Within r2SCAN+rVV10, melt-quenched amorphous SiZrLaOx (Si:Zr:La = 83:12:5) (remark: a learned potential made the glass) is found to have an electronic dielectric constant of 2.47 and a static dielectric constant of 6.27.
Within r2SCAN+rVV10, amorphous Ti68Bi32 oxide (remark: a learned potential made the glass) is found to have an electronic dielectric constant of 5.52 and a static dielectric constant of 34.1.
Within r2SCAN+rVV10, melt-quenched amorphous ZnInSnSiOx (Zn:In:Sn:Si = 55:16:15:14) (remark: a learned potential made the glass) is found to have an electronic dielectric constant of 3.82 and a static dielectric constant of 12.5.
Within r2SCAN+rVV10, melt-quenched amorphous zinc indium oxide (Zn0.63In0.37O1.185) (remark: a learned potential made the glass) is found to have an electronic dielectric constant of 4.51 and a static dielectric constant of 14.0.
Within r2SCAN+rVV10, melt-quenched amorphous YTaTiOx (Y:Ta:Ti = 39:36:25) (remark: a learned potential made the glass) is found to have an electronic dielectric constant of 4.38 and a static dielectric constant of 22.0.
melt-quenched amorphous zinc tin indium oxide (Zn0.38Sn0.37In0.25O1.495) was studied in r2SCAN+rVV10 (remark: a learned potential made the glass), where its electronic dielectric constant equals 4.34 and its static dielectric constant equals 16.1.
Within r2SCAN+rVV10, amorphous In66Zn34 oxide (remark: a learned potential made the glass) is found to have an electronic dielectric constant of 4.52 and a static dielectric constant of 15.0.
melt-quenched amorphous Na2O-K2O-BaO-Al2O3-P2O5 (15.9 mol% BaO, 13.5 mol% K2O, 12.1 mol% Na2O and 4.3 mol% Al2O3, balance P2O5) was studied in r2SCAN+rVV10 (remark: a learned potential made the glass), where its electronic dielectric constant equals 2.34 and its static dielectric constant equals 6.57.
Within r2SCAN+rVV10, melt-quenched amorphous As–Sb–Te–Se (28 at.% As, 8 at.% Sb, 40 at.% Te and 24 at.% Se) (remark: a learned potential made the glass) is found to have an electronic dielectric constant of 14.0 and a static dielectric constant of 26.1.
melt-quenched amorphous Si–As–Se–S (11 at.% Si, 31 at.% As, 31 at.% Se and 27 at.% S) was studied in r2SCAN+rVV10 (remark: a learned potential made the glass), where its electronic dielectric constant equals 6.22 and its static dielectric constant equals 8.47.
Within r2SCAN+rVV10, melt-quenched amorphous SnMgGeOx (Sn:Mg:Ge = 60:24:16) (remark: a learned potential made the glass) is found to have an electronic dielectric constant of 3.84 and a static dielectric constant of 13.1.
melt-quenched amorphous SiTiLaSrOx (Si:Ti:La:Sr = 50:25:16:9) was studied in r2SCAN+rVV10 (remark: a learned potential made the glass), where its electronic dielectric constant equals 3.20 and its static dielectric constant equals 11.4.
melt-quenched amorphous silicon zirconium oxide (Si0.88Zr0.12O2) was studied in r2SCAN+rVV10 (remark: a learned potential made the glass), where its electronic dielectric constant equals 2.27 and its static dielectric constant equals 4.59.
Within r2SCAN+rVV10, melt-quenched amorphous GeAsSe (atomic ratio Ge:As:Se = 30:40:30) (remark: a learned potential made the glass) is found to have an electronic dielectric constant of 11.5 and a static dielectric constant of 15.9.
amorphous Al60Ti40 oxide was studied in r2SCAN+rVV10 (remark: a learned potential made the glass), where its electronic dielectric constant equals 3.90 and its static dielectric constant equals 15.6.
Within r2SCAN+rVV10, melt-quenched amorphous AlSiPOx (Al:Si:P = 55:26:19) (remark: a learned potential made the glass) is found to have an electronic dielectric constant of 2.44 and a static dielectric constant of 6.17.
melt-quenched amorphous ZnAlInOx (Zn:Al:In = 53:24:23) was studied in r2SCAN+rVV10 (remark: a learned potential made the glass), where its electronic dielectric constant equals 3.84 and its static dielectric constant equals 13.2.
melt-quenched amorphous Zn-Sn-O (cation ratio Zn:Sn = 78:22) was studied in r2SCAN+rVV10 (remark: a learned potential made the glass), where its electronic dielectric constant equals 4.35 and its static dielectric constant equals 14.7.
Within r2SCAN+rVV10, melt-quenched amorphous In–Si–Te (13 at.% In, 20 at.% Si and 67 at.% Te) (remark: a learned potential made the glass) is found to have an electronic dielectric constant of 9.95 and a static dielectric constant of 15.3.
melt-quenched amorphous HfLaSiOx (Hf:La:Si = 78:14:8) was studied in r2SCAN+rVV10 (remark: a learned potential made the glass), where its electronic dielectric constant equals 4.09 and its static dielectric constant equals 19.8.